Relaxed structures from a DFT study of these cases:
- N on Si's site with added H near the interface of nitrided SiO2 on Si(001)
- N on Si's site near the interface of nitrided SiO2 on Si(001)

They can include metastable forms and reference structures, such as a clean host or a free molecule. Learned potentials proposed many of the starting structures, and made any amorphous part.

A periodic cell (H6N10O79Si168), relaxed in r2SCAN:
263
Lattice="12.1738 0 0 0 12.1738 0 0.1774 0.0424 29.7856" pbc="T T T"
O 0.735 5.762 0.12
O 4.86 9.846 0.164
O 7.213 2.593 0.301
Si 10.7 11.711 0.325
Si 1.617 0.282 0.362
Si 4.023 5.376 0.541
Si 8.764 3.041 0.56
O 1.277 3.404 0.633
Si 10.761 7.879 0.584
Si 6.36 10.359 0.601
Si 5.78 1.912 0.659
Si 8.48 6.998 0.72
Si 3.412 9.278 0.712
Si 0.064 6.335 1.546
Si 9.788 1.248 1.728
Si 1.405 2.203 1.739
Si 10.936 9.869 1.804
Si 4.845 3.659 1.893
Si 8.602 4.963 1.874
Si 3.745 7.286 1.86
Si 7.341 8.64 1.902
Si 6.101 0.032 1.991
Si 2.414 10.931 1.962
Si 11.637 1.835 3.093
Si 10.547 5.436 3.082
Si 1.828 6.75 3.111
Si 8.021 0.611 3.209
Si 3.07 2.966 3.242
Si 6.728 4.319 3.186
Si 5.544 7.913 3.231
Si 9.158 9.28 3.24
Si 0.587 10.298 3.238
Si 4.236 11.638 3.289
Si 9.842 7.321 4.438
Si 12.198 0.021 4.524
Si 7.369 2.471 4.523
Si 11.041 3.642 4.513
Si 2.414 4.878 4.477
Si 6.131 6.099 4.587
Si 1.237 8.499 4.574
Si 4.886 9.754 4.557
Si 3.69 1.241 4.679
Si 8.567 11.022 4.651
Si 1.825 0.617 5.944
Si 5.563 1.856 5.938
Si 9.194 3.071 5.884
Si 0.645 4.272 5.905
Si 4.254 5.483 5.87
Si 8.007 6.713 5.854
Si 11.587 7.911 5.91
Si 3.071 9.13 5.911
Si 6.71 10.373 5.926
Si 10.415 11.607 5.952
Si 7.356 8.525 7.237
Si 6.127 0.015 7.293
Si 9.781 1.255 7.283
Si 1.239 2.461 7.286
Si 4.898 3.684 7.265
Si 8.582 4.902 7.25
Si 12.2 6.096 7.271
Si 3.672 7.3 7.261
Si 11.001 9.746 7.274
Si 2.459 10.951 7.273
Si 7.96 0.608 8.639
Si 11.593 1.857 8.65
Si 3.073 3.064 8.633
Si 6.734 4.303 8.608
Si 10.382 5.516 8.639
Si 1.853 6.704 8.637
Si 5.515 7.917 8.595
Si 9.162 9.139 8.618
Si 0.654 10.332 8.639
Si 4.287 11.574 8.625
Si 3.662 1.223 9.973
Si 7.332 2.454 9.957
Si 10.987 3.696 9.985
Si 2.485 4.896 10.01
Si 6.132 6.126 9.987
Si 9.768 7.338 10.019
Si 1.246 8.516 10.021
Si 4.888 9.735 9.974
Si 8.549 10.937 9.995
Si 12.211 12.169 9.97
Si 1.855 0.59 11.345
Si 5.492 1.834 11.298
Si 9.153 3.085 11.311
Si 0.639 4.283 11.342
Si 6.708 10.317 11.346
Si 10.4 11.529 11.316
Si 4.32 5.54 11.369
Si 7.934 6.731 11.378
Si 11.589 7.952 11.397
Si 3.069 9.136 11.372
Si 9.804 1.223 12.571
Si 6.062 12.164 12.639
Si 1.269 2.443 12.674
Si 4.945 3.679 12.669
Si 8.512 4.877 12.71
Si 12.193 6.093 12.722
Si 3.702 7.353 12.787
Si 7.3 8.523 12.784
Si 10.987 9.774 12.796
Si 2.406 10.938 12.754
Si 7.954 0.651 13.837
Si 11.609 1.77 13.973
Si 3.109 3.132 13.959
Si 10.342 5.44 14.049
Si 4.256 11.539 14.046
Si 6.721 4.249 14.119
Si 1.847 6.7 14.052
Si 9.133 9.162 14.123
Si 5.503 7.922 14.234
Si 0.616 10.368 14.232
H 0.993 4.579 14.887
Si 3.816 1.301 15.317
Si 7.511 2.39 15.334
Si 11.139 3.62 15.335
Si 8.54 11.143 15.302
Si 9.677 7.231 15.396
Si 12.259 0.135 15.575
Si 5.905 5.926 15.564
Si 1.147 8.444 15.567
Si 4.902 9.83 15.599
N 0.592 4.165 15.728
Si 5.823 1.315 16.581
Si 10.155 0.035 16.683
Si 9.5 2.484 16.676
Si 7.774 6.879 16.739
Si 6.61 11.221 16.675
Si 2.036 0.995 16.785
Si 3.118 8.739 16.846
Si 3.839 5.539 16.92
Si 11.334 8.002 16.872
H 10.79 9.389 16.944
Si 1.783 4.09 16.964
O 3.466 7.143 17.044
O 7.189 8.442 17
O 1.89 2.506 17.444
H 5.603 1.867 17.946
O 2.432 12.087 17.962
O 9.067 3.251 18.105
O 1.095 4.892 18.198
N 9.981 11.359 18.221
O 0.434 10.497 18.349
N 7.204 10.801 18.329
O 4.221 5.154 18.472
Si 7.046 9.098 18.495
N 2.986 9.397 18.477
Si 1.981 10.765 18.795
Si 8.399 6.68 19.033
O 5.576 8.738 19.029
Si 8.489 11.677 19.071
Si 11.204 7.459 19.246
Si 11.218 10.59 19.184
O 8.211 1.112 19.252
O 8.168 8.294 19.368
Si 8.413 2.713 19.496
Si 0.939 5.276 19.745
O 7.141 5.9 19.67
N 9.953 6.204 19.674
Si 4.101 8.755 19.661
O 0.431 6.826 19.812
O 6.945 3.321 19.884
Si 3.849 5.62 19.983
N 10.979 9.033 20.025
O 3.794 7.232 20.115
O 11.912 4.377 20.357
O 1.976 11.045 20.388
O 11.355 11.713 20.37
O 2.381 5.093 20.456
Si 6.595 4.729 20.627
O 8.772 11.172 20.591
Si 10.377 4.812 20.719
N 9.424 3.299 20.793
O 5.01 4.918 20.867
O 4.095 9.713 20.972
Si 10.103 11.685 21.403
Si 2.922 10.622 21.63
Si 10.753 9.027 21.762
O 7.413 4.941 22.013
O 9.847 0.903 22.086
O 9.443 8.198 22.218
Si 9.326 2.404 22.309
O 10.468 5.356 22.268
O 3.444 11.995 22.3
O 10.498 10.505 22.407
O 12.055 8.483 22.562
O 2.179 9.725 22.739
O 7.86 2.235 23.027
O 5.839 0.531 23.067
O 10.39 3.015 23.346
Si 7.092 5.633 23.437
Si 10.993 4.497 23.545
O 5.493 5.553 23.512
Si 4.302 0.346 23.551
O 0.429 4.458 23.599
O 7.498 7.194 23.571
Si 0.958 9.122 23.592
Si 8.793 8.166 23.713
Si 6.989 1.232 23.976
O 2.923 5.229 23.985
O 3.856 1.797 24.155
O 8.418 9.643 24.294
O 0.374 10.292 24.531
O 7.911 0.063 24.556
O 7.8 4.761 24.6
Si 4.384 5.439 24.647
H 9.749 7.555 24.63
O 1.433 7.93 24.575
Si 1.591 4.645 24.698
O 4.166 11.411 24.725
O 10.39 5.031 24.943
Si 8.742 10.995 25.142
O 10.294 11.466 25.074
O 6.192 1.963 25.229
Si 4.637 2.47 25.438
O 1.877 3.296 25.536
O 4.67 4.092 25.506
O 4.489 6.802 25.512
Si 8.999 4.627 25.68
Si 11.669 10.92 25.717
O 1.135 5.665 25.842
Si 0.912 7.235 25.942
O 5.369 9.395 25.877
Si 4.367 10.66 26.126
O 11.513 7.425 26.222
O 9.075 3.122 26.268
Si 5.265 7.87 26.456
O 0.367 12.044 26.479
O 2.984 10.012 26.694
O 8.37 10.759 26.696
O 6.742 7.34 26.769
N 3.773 2.047 26.892
O 8.737 5.636 26.895
O 11.262 9.871 26.87
Si 2.286 2.93 27.063
O 1.706 7.791 27.219
O 9.216 8.19 27.227
O 4.859 11.75 27.238
Si 10.814 8.397 27.301
O 10.8 1.461 27.481
Si 8.146 7.008 27.479
Si 9.403 2.245 27.596
O 1.154 2.013 27.724
Si 2.874 8.753 27.72
Si 12.252 0.829 27.755
H 7.269 1.335 27.799
O 4.309 7.98 27.764
N 8.234 1.034 27.862
Si 4.21 0.845 28.038
O 2.328 4.242 28.04
Si 8.445 11.533 28.116
O 9.55 3.295 28.841
O 11.337 8.101 28.788
O 9.866 11.306 28.889
O 2.95 0.408 28.964
O 5.349 1.478 28.999
O 7.297 10.832 29.016
O 7.91 6.827 29.054
H 5.106 5.617 29.164
O 2.556 9.204 29.226
N 0.217 0.093 29.338
Si 2.08 4.694 29.595

A periodic cell (H6N10O79Si168, charge +1, net moment 1 μB), relaxed in r2SCAN:
263
Lattice="12.1738 0 0 0 12.1738 0 0.1774 0.0424 29.7856" pbc="T T T"
O 0.74 5.757 0.144
O 4.866 9.86 0.174
O 7.226 2.576 0.322
Si 10.706 11.715 0.327
Si 1.63 0.273 0.374
Si 8.772 3.042 0.569
Si 4.031 5.373 0.565
Si 10.775 7.875 0.601
Si 6.367 10.377 0.601
Si 5.792 1.901 0.683
O 1.286 3.401 0.655
Si 8.496 6.983 0.72
Si 3.42 9.277 0.713
Si 0.067 6.327 1.568
Si 9.794 1.245 1.739
Si 1.412 2.193 1.752
Si 10.931 9.869 1.814
Si 4.849 3.65 1.911
Si 8.6 4.956 1.895
Si 3.747 7.287 1.873
Si 7.341 8.634 1.885
Si 6.102 0.025 2.021
Si 2.413 10.918 1.976
Si 11.638 1.824 3.109
Si 10.545 5.428 3.101
Si 1.831 6.744 3.127
Si 8.025 0.604 3.227
Si 6.726 4.308 3.208
Si 5.549 7.91 3.236
Si 9.148 9.27 3.244
Si 3.072 2.953 3.259
Si 0.58 10.291 3.251
Si 4.232 11.623 3.309
Si 9.829 7.311 4.45
Si 12.184 0.007 4.543
Si 7.357 2.454 4.546
Si 11.031 3.628 4.528
Si 2.408 4.865 4.488
Si 6.121 6.093 4.599
Si 1.227 8.489 4.588
Si 4.882 9.74 4.576
Si 3.678 1.224 4.698
Si 8.556 11.006 4.665
Si 9.182 3.059 5.902
Si 0.635 4.258 5.916
Si 4.243 5.469 5.883
Si 7.993 6.704 5.872
Si 11.574 7.9 5.919
Si 3.06 9.116 5.927
Si 1.811 0.598 5.963
Si 5.548 1.83 5.965
Si 6.702 10.36 5.95
Si 10.398 11.591 5.974
Si 9.749 1.241 7.303
Si 1.219 2.444 7.296
Si 4.879 3.665 7.279
Si 8.56 4.889 7.266
Si 12.179 6.08 7.278
Si 3.651 7.281 7.274
Si 7.342 8.511 7.264
Si 10.987 9.725 7.293
Si 2.439 10.931 7.297
Si 6.1 12.161 7.331
Si 3.051 3.04 8.646
Si 6.711 4.286 8.625
Si 10.362 5.504 8.649
Si 1.827 6.685 8.646
Si 5.49 7.898 8.611
Si 9.153 9.121 8.644
Si 7.926 0.605 8.674
Si 11.571 1.836 8.656
Si 0.634 10.306 8.665
Si 4.256 11.535 8.67
Si 3.632 1.201 9.996
Si 7.281 2.45 10.001
Si 10.951 3.674 9.982
Si 2.452 4.874 10.014
Si 6.108 6.109 9.997
Si 9.751 7.314 10.045
Si 1.216 8.48 10.049
Si 4.839 9.677 10.026
Si 8.532 10.928 10.008
Si 12.178 12.148 9.98
Si 9.13 3.07 11.328
Si 0.603 4.252 11.338
Si 6.682 10.304 11.335
Si 10.378 11.524 11.346
Si 1.825 0.538 11.353
Si 5.427 1.84 11.359
Si 4.285 5.524 11.369
Si 7.906 6.716 11.389
Si 11.569 7.926 11.44
Si 3.012 9.049 11.452
Si 9.778 1.222 12.607
Si 1.203 2.389 12.647
Si 6.043 12.144 12.629
Si 4.871 3.716 12.727
Si 8.485 4.859 12.717
Si 12.143 6.032 12.745
Si 7.275 8.525 12.768
Si 10.964 9.765 12.818
Si 2.372 10.895 12.771
Si 3.663 7.241 12.884
Si 7.912 0.633 13.85
Si 11.586 1.777 14.033
Si 2.974 3.138 13.989
Si 4.239 11.52 14.02
Si 6.699 4.238 14.128
Si 10.302 5.421 14.096
Si 9.093 9.165 14.119
Si 1.782 6.471 14.184
Si 5.503 7.94 14.238
Si 0.603 10.317 14.263
H 0.998 4.249 14.763
N 1.962 4.572 14.958
Si 3.76 1.259 15.283
Si 7.363 2.34 15.342
Si 8.493 11.127 15.32
Si 10.84 3.53 15.374
Si 9.689 7.265 15.391
Si 6.06 5.999 15.534
Si 12.211 0.112 15.605
Si 1.157 8.374 15.624
Si 4.892 9.85 15.599
Si 5.71 1.284 16.606
Si 1.986 1.042 16.728
Si 9.296 2.399 16.686
Si 6.576 11.219 16.713
Si 10.096 12.185 16.703
Si 2.231 4.279 16.754
Si 7.842 6.931 16.773
Si 11.314 8.068 16.857
Si 3.14 8.787 16.864
H 10.813 9.471 16.857
Si 4.188 5.685 16.979
O 7.2 8.47 17.028
O 1.927 2.69 17.098
O 3.59 7.215 17.076
O 1.159 5.076 17.705
O 2.356 0.063 18.006
H 5.491 1.88 17.954
O 8.93 3.244 18.082
N 9.948 11.346 18.243
O 0.431 10.543 18.353
N 7.169 10.808 18.365
O 4.604 5.33 18.504
Si 7.028 9.103 18.532
N 2.992 9.489 18.473
Si 1.971 10.856 18.807
O 5.553 8.723 19.042
Si 8.409 6.694 19.064
Si 8.463 11.675 19.108
Si 11.2 7.494 19.196
Si 11.214 10.604 19.195
O 8.177 1.108 19.279
Si 0.969 5.292 19.329
O 8.147 8.302 19.41
Si 8.364 2.714 19.514
N 9.983 6.228 19.63
O 0.477 6.825 19.573
O 7.183 5.871 19.691
Si 4.077 8.8 19.675
O 11.939 4.356 19.902
Si 3.917 5.682 19.936
O 6.91 3.31 19.97
O 2.418 5.034 20.021
N 11.002 9.036 20.028
O 3.723 7.279 20.13
O 1.983 11.109 20.401
O 11.345 11.727 20.374
Si 10.479 4.773 20.557
O 8.765 11.163 20.618
N 9.461 3.304 20.738
Si 6.59 4.746 20.679
O 4.998 4.984 20.923
O 4.092 9.761 20.977
Si 10.101 11.686 21.419
Si 2.923 10.671 21.648
Si 10.776 9.024 21.775
O 7.436 4.966 22.043
O 9.845 0.914 22.077
O 10.737 5.29 22.087
O 9.474 8.188 22.239
Si 9.342 2.425 22.28
O 3.458 12.034 22.321
O 10.517 10.506 22.413
O 12.088 8.489 22.558
O 2.182 9.762 22.745
O 7.876 2.268 23
O 5.862 0.555 23.073
O 10.416 3.031 23.301
Si 11.088 4.485 23.456
O 5.522 5.56 23.547
Si 7.118 5.652 23.473
Si 4.331 0.363 23.574
O 0.513 4.375 23.587
O 7.524 7.213 23.601
Si 0.978 9.131 23.605
Si 8.813 8.195 23.736
Si 7.019 1.263 23.969
O 2.959 5.237 24.024
O 3.886 1.806 24.192
O 8.426 9.68 24.287
O 7.961 0.104 24.537
O 7.833 4.772 24.621
O 1.459 7.933 24.576
O 0.384 10.288 24.552
Si 1.629 4.628 24.717
Si 4.419 5.446 24.688
H 9.771 7.611 24.667
O 4.204 11.407 24.729
O 10.426 5.098 24.796
Si 8.758 11.024 25.146
O 10.317 11.469 25.096
O 6.233 1.985 25.234
Si 4.675 2.479 25.471
O 4.704 4.101 25.546
O 4.527 6.811 25.546
O 1.923 3.296 25.572
Si 9.093 4.673 25.634
Si 11.695 10.935 25.74
O 1.099 5.657 25.819
Si 0.933 7.234 25.942
O 5.415 9.399 25.891
Si 4.398 10.654 26.132
O 11.543 7.466 26.239
O 9.204 3.182 26.253
Si 5.318 7.877 26.479
O 0.394 12.072 26.481
O 3.016 9.992 26.687
O 8.363 10.793 26.695
O 8.87 5.705 26.838
O 6.797 7.341 26.774
N 3.814 2.051 26.926
O 11.307 9.905 26.918
Si 2.326 2.932 27.098
O 1.769 7.749 27.212
O 4.877 11.744 27.248
O 9.25 8.244 27.274
Si 10.854 8.428 27.333
O 10.839 1.49 27.515
Si 8.212 7.023 27.474
Si 9.449 2.287 27.59
Si 2.913 8.737 27.721
Si 12.283 0.839 27.772
N 8.265 1.081 27.827
H 7.302 1.391 27.761
O 1.199 2.012 27.762
O 4.363 7.992 27.79
Si 4.232 0.832 28.06
O 2.349 4.252 28.065
Si 8.449 11.577 28.111
O 11.38 8.104 28.813
O 9.552 3.324 28.852
O 9.866 11.337 28.89
O 2.97 0.39 28.983
O 5.369 1.453 29.029
O 7.968 6.775 29.04
O 7.297 10.895 29.026
H 5.117 5.613 29.19
O 2.574 9.194 29.221
N 0.231 0.087 29.35
Si 2.09 4.693 29.62

A periodic cell (H6N10O79Si168, charge +1, net moment 1 μB), relaxed in r2SCAN:
263
Lattice="12.1738 0 0 0 12.1738 0 0.1774 0.0424 29.7856" pbc="T T T"
O 0.76 5.783 0.135
O 4.867 9.872 0.169
O 7.224 2.61 0.303
Si 10.704 11.736 0.326
Si 1.62 0.301 0.365
Si 8.774 3.065 0.548
O 1.305 3.427 0.642
Si 4.045 5.404 0.551
Si 10.778 7.897 0.607
Si 6.367 10.389 0.6
Si 5.792 1.93 0.659
Si 8.5 7.005 0.728
Si 3.421 9.297 0.717
Si 0.089 6.355 1.559
Si 9.801 1.279 1.729
Si 1.421 2.226 1.746
Si 10.946 9.896 1.814
Si 4.867 3.686 1.902
Si 8.623 4.979 1.889
Si 3.766 7.311 1.876
Si 7.355 8.664 1.893
Si 6.112 0.058 2.001
Si 2.425 10.954 1.967
Si 11.649 1.868 3.098
Si 10.566 5.464 3.097
Si 1.849 6.779 3.126
Si 8.034 0.644 3.214
Si 3.089 2.994 3.25
Si 6.749 4.351 3.202
Si 5.566 7.946 3.242
Si 9.165 9.308 3.244
Si 0.598 10.33 3.245
Si 4.247 11.667 3.297
Si 9.858 7.354 4.449
Si 0.04 0.056 4.528
Si 7.388 2.503 4.536
Si 11.061 3.673 4.527
Si 2.44 4.906 4.49
Si 6.159 6.14 4.608
Si 1.253 8.534 4.583
Si 4.905 9.789 4.569
Si 3.709 1.273 4.69
Si 8.582 11.056 4.657
Si 9.212 3.112 5.898
Si 0.666 4.306 5.915
Si 4.28 5.518 5.885
Si 8.034 6.761 5.888
Si 11.602 7.949 5.919
Si 3.086 9.169 5.921
Si 6.73 10.412 5.941
Si 1.84 0.654 5.951
Si 5.585 1.892 5.951
Si 10.431 11.646 5.957
Si 6.151 0.056 7.308
Si 9.809 1.299 7.292
Si 1.264 2.499 7.296
Si 4.927 3.717 7.285
Si 8.605 4.94 7.277
Si 0.046 6.133 7.276
Si 3.689 7.339 7.267
Si 7.381 8.584 7.277
Si 11.021 9.79 7.281
Si 2.473 10.993 7.283
Si 3.097 3.102 8.647
Si 6.759 4.345 8.643
Si 1.868 6.745 8.641
Si 5.526 7.954 8.61
Si 4.308 11.615 8.63
Si 7.995 0.661 8.653
Si 11.62 1.904 8.664
Si 10.41 5.562 8.657
Si 9.2 9.214 8.66
Si 0.665 10.375 8.651
Si 0.064 0.048 9.985
Si 3.693 1.26 9.981
Si 7.364 2.483 9.987
Si 11.032 3.747 10.007
Si 2.503 4.939 10.014
Si 6.121 6.162 10.014
Si 9.779 7.388 10.028
Si 1.252 8.555 10.022
Si 4.899 9.778 9.977
Si 8.595 11.039 10.052
Si 5.523 1.864 11.32
Si 9.201 3.168 11.345
Si 6.732 10.364 11.335
Si 1.89 0.613 11.351
Si 0.68 4.343 11.376
Si 4.305 5.569 11.41
Si 7.931 6.787 11.375
Si 11.589 8.007 11.404
Si 3.075 9.173 11.368
Si 10.473 11.667 11.422
Si 6.092 12.182 12.641
Si 9.843 1.393 12.701
Si 1.396 2.496 12.651
Si 4.984 3.704 12.688
Si 8.499 4.942 12.712
Si 12.196 6.157 12.729
Si 3.683 7.41 12.796
Si 7.298 8.574 12.772
Si 10.995 9.837 12.815
Si 2.425 10.964 12.758
Si 7.969 0.694 13.879
Si 3.249 2.946 14.002
Si 10.323 5.557 14.026
Si 4.309 11.456 14.044
Si 6.74 4.267 14.125
Si 1.77 6.89 14.088
Si 9.118 9.225 14.109
Si 5.511 7.937 14.215
Si 0.614 10.459 14.242
Si 12.141 2.081 14.424
H 2.167 5.699 14.896
Si 3.83 1.131 15.348
Si 8.532 11.166 15.331
Si 7.395 2.382 15.369
Si 9.621 7.307 15.384
Si 10.841 3.802 15.466
Si 5.894 5.945 15.51
N 0.364 3.472 15.554
Si 1.083 8.585 15.601
Si 4.913 9.78 15.622
Si 0.125 0.122 15.699
Si 5.778 1.26 16.643
Si 10.143 0.036 16.725
Si 9.342 2.439 16.699
Si 1.654 3.861 16.703
Si 7.736 6.876 16.726
Si 6.603 11.187 16.715
Si 3.783 5.498 16.768
Si 3.084 8.71 16.846
Si 2.086 0.862 16.868
Si 11.262 8.069 16.862
O 3.37 7.089 16.953
O 7.16 8.432 17.008
H 10.694 9.442 16.95
O 1.964 2.409 17.434
O 0.933 4.823 17.827
H 5.54 1.832 17.994
O 8.963 3.225 18.123
O 2.495 12.015 18.079
N 9.969 11.339 18.247
O 4.191 5.069 18.295
O 0.428 10.473 18.368
N 7.188 10.75 18.361
Si 7.011 9.05 18.52
N 2.958 9.314 18.489
Si 1.975 10.681 18.855
Si 8.352 6.62 19.014
O 5.542 8.665 19.031
Si 8.472 11.629 19.103
Si 11.147 7.429 19.201
Si 11.211 10.555 19.208
O 8.176 1.058 19.258
Si 0.85 5.162 19.419
O 8.123 8.226 19.384
Si 8.35 2.658 19.523
O 7.096 5.796 19.595
N 9.912 6.162 19.626
O 0.398 6.722 19.589
Si 4.065 8.649 19.661
Si 3.783 5.503 19.812
O 6.879 3.232 19.923
O 3.733 7.108 20.018
N 10.976 8.982 20.034
O 11.84 4.268 20.07
O 2.29 4.935 20.119
O 11.349 11.674 20.392
O 1.949 10.913 20.451
Si 6.521 4.671 20.597
Si 10.371 4.738 20.62
O 8.768 11.122 20.616
O 4.92 4.829 20.748
N 9.388 3.255 20.781
O 4.067 9.572 20.995
Si 10.098 11.644 21.43
Si 2.937 10.524 21.674
Si 10.769 8.982 21.783
O 7.333 4.941 21.975
O 9.829 0.868 22.093
O 10.581 5.288 22.148
Si 9.31 2.373 22.308
O 9.472 8.144 22.254
O 3.484 11.912 22.288
O 10.5 10.461 22.424
O 12.091 8.461 22.56
O 2.224 9.666 22.826
O 7.846 2.221 23.021
O 5.846 0.491 23.072
O 10.385 2.995 23.323
Si 7.043 5.638 23.407
Si 11.011 4.47 23.486
O 5.443 5.567 23.479
O 7.463 7.197 23.535
Si 4.309 0.3 23.551
O 0.441 4.406 23.598
Si 0.967 9.081 23.634
Si 8.77 8.148 23.729
Si 6.987 1.211 23.977
O 2.892 5.256 24.021
O 3.853 1.754 24.144
O 8.41 9.636 24.295
O 7.93 0.06 24.553
O 7.767 4.772 24.568
Si 4.37 5.435 24.65
O 1.412 7.881 24.614
O 0.374 10.259 24.556
Si 1.573 4.631 24.718
H 9.68 7.526 24.683
O 4.16 11.382 24.739
O 10.36 5.064 24.838
Si 8.746 10.986 25.145
O 10.301 11.445 25.076
O 6.187 1.94 25.225
Si 4.63 2.447 25.422
O 1.897 3.286 25.545
O 4.67 4.068 25.468
O 4.511 6.776 25.542
Si 8.995 4.655 25.624
Si 11.676 10.917 25.732
O 1.06 5.623 25.866
O 5.366 9.38 25.901
Si 0.885 7.198 25.983
Si 4.357 10.639 26.145
O 9.098 3.16 26.24
O 11.493 7.43 26.261
Si 5.27 7.857 26.484
O 0.367 12.058 26.478
O 2.974 9.984 26.707
O 8.372 10.769 26.702
O 8.766 5.676 26.835
O 6.751 7.349 26.806
N 3.784 2.041 26.892
O 11.274 9.887 26.905
Si 2.304 2.933 27.074
O 1.711 7.743 27.248
O 9.216 8.221 27.282
Si 10.816 8.418 27.337
O 4.848 11.736 27.252
O 10.811 1.495 27.476
Si 8.166 7.012 27.487
Si 9.413 2.281 27.572
H 7.279 1.364 27.745
O 1.167 2.024 27.739
Si 2.868 8.727 27.738
Si 12.256 0.848 27.753
N 8.244 1.067 27.831
O 4.307 7.963 27.789
Si 4.218 0.845 28.043
O 2.355 4.249 28.048
Si 8.448 11.567 28.109
O 9.547 3.326 28.826
O 11.36 8.122 28.816
O 9.865 11.345 28.894
O 2.956 0.42 28.974
O 5.354 1.483 29.008
O 7.296 10.882 29.02
O 7.954 6.775 29.06
H 5.139 5.648 29.183
O 2.558 9.197 29.242
N 0.22 0.113 29.341
Si 2.105 4.714 29.599
